DFT results

Task: estimate the DFT (PBEsol) result for FeNiB in Ima2, No. 46.
Answer: volume 8.6 Å³/atom